Computed values

CuCaAlSe3 (space group Cm) by r2SCAN -> formation enthalpy -1.1 eV atom⁻¹
Sr2TeI2 (space group P-3m1) by PET-OMat-S+D3(BJ) (machine-learned potential) -> cell volume per atom 41 Å3/atom
Ag6InGe (space group Fmmm) by PBEsol -> formation enthalpy 0.0 eV atom⁻¹
MnCoFe2Ni2 (space group P2/m) by PBEsol -> cell volume per atom 10 Å3/atom